Simulation summary

| compound | method | remark | activation energy relative to the separately adsorbed reactants [eV] |
|---|---|---|---|
| surface step NH3* + F* → NH2* + HF* on the Hf/N-terminated (100) face of HfN | r2SCAN+rVV10//rev-vdW-DF2 | the same calculation in rev-vdW-DF2 missed its lab check; freeing the products takes more than this barrier; the path's real top is probably higher; only an estimate, as no saddle converged; a reactant or product has no intact minimum | 1.74 |